Calculated properties

Crystal, Space group, Theory, Result
Cu2Ga2SeS3, C2, DFT (r2SCAN), 11 component of the elastic stiffness tensor in Voigt notation 131 GPa; 12 component of the elastic stiffness tensor in Voigt notation 66.1 GPa; 13 component of the elastic stiffness tensor in Voigt notation 47.9 GPa; 22 component of the elastic stiffness tensor in Voigt notation 111 GPa; 23 component of the elastic stiffness tensor in Voigt notation 65.0 GPa; 33 component of the elastic stiffness tensor in Voigt notation 132 GPa
Fr5O6At, C2/m, r²SCAN+rVV10, cell volume per atom 24.7 Å³/atom
LaNiRh2B, P4/mmm, DFT (r2SCAN), 11 component of the elastic stiffness tensor in Voigt notation 281 GPa; 12 component of the elastic stiffness tensor in Voigt notation 124 GPa; 13 component of the elastic stiffness tensor in Voigt notation 106 GPa; 33 component of the elastic stiffness tensor in Voigt notation 266 GPa; 44 component of the elastic stiffness tensor in Voigt notation 37.7 GPa; 66 component of the elastic stiffness tensor in Voigt notation 52.2 GPa
strontium hydrogen selenite (Sr(HSeO3)2), P-1, r²SCAN+rVV10, electron effective mass parallel to the layers 4.6 mₑ; electron DOS effective mass 8.8 mₑ; NC (300 K) 6.6e+20 per cm³; CB1–CB2 separation 0.00 eV; mh* 3.4 mₑ; hole mass mh along the layers 3.6 mₑ
CsAs3O8, C2/c, DFT (r2SCAN), average Bader volume per Cs atom 37.4 Å^3; average Bader volume per As atom 6.5 Å^3; average Bader volume per O atom 14.5 Å^3
η-Ti3N2, R-3m, DFT (r2SCAN), imaginary part of the interband dielectric function at 0.5 eV 71; imaginary part of the interband dielectric function at 0.75 eV 45; imaginary part of the interband dielectric function at 1 eV 37; imaginary part of the interband dielectric function at 1.25 eV 34; imaginary part of the interband dielectric function at 1.5 eV 30; imaginary part of the interband dielectric function at 2 eV 22
PaCuPO, P4/nmm, DFT (r2SCAN), mean imaginary part of the interband dielectric function from 800 to 2500 nm 14
La2(CN2)NCl, Cmmm, DFT (r2SCAN), 44 component of the elastic stiffness tensor in Voigt notation 15.7 GPa; 55 component of the elastic stiffness tensor in Voigt notation 15.5 GPa; 66 component of the elastic stiffness tensor in Voigt notation 37.3 GPa